First-principles data

We ran PBE0-D3(BJ)//ωB97X-D3(BJ) on the gas-phase dissociative electron attachment e⁻ + In(CH2tBu)Cl2 → In(CH2tBu)Cl + Cl⁻ (remark: not checked against measurements) and found that its reaction threshold energy from thermochemistry at 0 K is 0.37 eV.